DFT results

Formula; Symmetry; Theory; Volume [Å³/atom]
Fe3Ir4; I4/mmm; r2SCAN; 13